- α-quartz SiO2, H-O pair (H_i–O_i), charge 0, C1 symmetry, local vibrational mode: the 2nd highest of 2, a bend or wag of H across its bond to O, in a phonon gap: PBEsol at r²SCAN's lattice (remark: its lab check passed, but had no case like this) harmonic wavenumber 970 1/cm
- Si(111) with 100% of its topmost atoms present as Si–H (one H each), band of the antisymmetric Hf-Cl stretch of Cl bonded to Hf (2 modes per cell) at the reacting site after the step Si-H* + HfCl4 → Si-HfCl3* + HCl, 1.2 nm² supercell: rev-vdW-DF2 (remark: the product may have lower forms) intensity-weighted centroid of the harmonic frequencies 388 1/cm